{"compound": "ditantalum nitride (Ta₂N)", "space_group": "I4₁/amd", "system": "(110) face, 6.2 Å film", "method": "MACE-MPA-0 (machine-learned potential)", "surface energy [J/m2]": 2.28}
{"compound": "rock-salt lithium chloride", "system": "(001) face, 10.1 Å film", "method": "PBE+D3(BJ)", "surface energy [J/m2]": 0.40}
{"compound": "osbornite (titanium mononitride)", "system": "(001) face, 12.6 Å film", "method": "vdW-DF", "remark": "doubtful: it includes the strain energy of another functional's geometry", "surface energy [J/m2]": 1.24}
{"compound": "PbSSe₂Sn₂", "space_group": "P3̄m1", "system": "(101̄0) face, 3.6 Å film", "method": "DFT (PBE)", "surface energy [J/m2]": 0.43}
{"compound": "K2NiF4-type rubidium tetrachlorocadmate", "system": "(100) face, 13.0 Å film", "method": "DFT (r2SCAN)", "remark": "doubtful: it includes the strain energy of another functional's geometry", "surface energy [J/m2]": 0.19}
{"compound": "S₄V₅", "space_group": "I4/m", "system": "(110) face, 6.3 Å film", "method": "DFT (r2SCAN)", "remark": "doubtful: it includes the strain energy of another functional's geometry", "surface energy [J/m2]": 1.02}
{"compound": "t-hafnia", "system": "(100) face, 10.8 Å film", "method": "rev-vdW-DF2", "remark": "doubtful: it includes the strain energy of another functional's geometry", "surface energy [J/m2]": 1.37}
{"compound": "CaF2-type cobalt disilicide", "system": "(111) face, 6.1 Å film", "method": "PET-OMat-S (machine-learned potential)", "surface energy [J/m2]": 1.28}
{"compound": "cobalt (Co)", "space_group": "Fm3̄m", "system": "(110) face, 5.0 Å film", "method": "MEAM (force field)", "surface energy [J/m2]": 2.07, "lab value": "Co (Fm-3m): mean surface energy 2.282 J/m² (high temperature, near melting point)"}
{"compound": "Al2BN3", "space_group": "Cmc21", "system": "(100) surface, 13.4 Å film", "method": "DFT (LDA)", "remark": "doubtful: it includes the strain energy of another functional's geometry", "surface energy [J/m2]": 2.94}
{"compound": "Cd₃Hg₂S₄Se", "space_group": "R3m", "system": "(112̄0) face, 8.5 Å film", "method": "DFT (PBE)", "surface energy [J/m2]": 0.24}
{"compound": "monoclinic zirconium dioxide", "space_group": "P2₁/c", "system": "(001) face, 5.3 Å film", "method": "DFT (PBEsol)", "remark": "doubtful: it includes the strain energy of another functional's geometry", "surface energy [J/m2]": 1.30, "lab value": "ZrO2 (monoclinic, P21/c): mean surface energy 3.4 J/m² (surface enthalpy, anhydrous surface, averaged over facets, calorimetry on nanoparticles)"}
{"compound": "AgCuSn", "space_group": "I4/mmm", "system": "(001) face, 19.2 Å film", "method": "DFT (r2SCAN)", "surface energy [J/m2]": 0.52}
{"compound": "ordered CoGe₀.₅Si₀.₅", "space_group": "P2₁", "system": "(100) face, 9.1 Å film", "method": "DFT (PBEsol)", "remark": "doubtful: it includes the strain energy of another functional's geometry", "surface energy [J/m2]": 1.87}
{"compound": "La₂LuO₆Y", "space_group": "P3m1", "system": "(112̄0) face, 7.6 Å film", "method": "DFT (PBEsol)", "remark": "doubtful: it includes the strain energy of another functional's geometry", "surface energy [J/m2]": 1.12}
{"compound": "trigonal Te", "space_group": "P3221", "system": "(10-11) surface, 8.4 Å film", "method": "DFT (PBE)", "remark": "doubtful: it includes the strain energy of another functional's geometry", "surface energy [J/m2]": 0.25}
{"compound": "B33 NiZr", "system": "(010) face, 19.7 Å film", "method": "DFT (r2SCAN)", "surface energy [J/m2]": 1.66}
{"compound": "pyrite copper disulfide", "system": "(001) face, 11.4 Å film", "method": "r²SCAN+rVV10", "remark": "doubtful: it includes the strain energy of another functional's geometry", "surface energy [J/m2]": 0.44}
{"compound": "O₅TiW", "space_group": "Pmn2₁", "system": "(100) face, 5.7 Å film", "method": "DFT (PBEsol)", "surface energy [J/m2]": 0.66}
{"compound": "manganese metal (Mn)", "space_group": "Fm3̄m", "system": "(110) face, 13.5 Å film", "method": "DFT (LDA)", "remark": "doubtful: it includes the strain energy of another functional's geometry", "surface energy [J/m2]": 3.48}
{"compound": "NiAs-type titanium(II) sulfide", "system": "(101̄0) face, 11.1 Å film", "method": "MACE-MPA-0 (machine-learned potential)", "surface energy [J/m2]": 0.94}
{"compound": "hexagonal close-packed palladium", "system": "(101̄0) face, 9.4 Å film", "method": "PW91", "remark": "doubtful: it includes the strain energy of another functional's geometry", "surface energy [J/m2]": 1.37, "lab value": "Pd (fcc, Fm-3m): mean surface energy 2.1 J/m²"}
{"compound": "TaW₂", "space_group": "P3̄m1", "system": "(101̄0) face, 7.9 Å film", "method": "PET-MAD-S 1.6 (machine-learned potential)", "surface energy [J/m2]": 3.57}
{"compound": "ordered Cd₀.₅Hg₀.₅Se", "space_group": "P3m1", "system": "(112̄0) face, 4.4 Å film", "method": "DFT (PBE)", "surface energy [J/m2]": 0.13}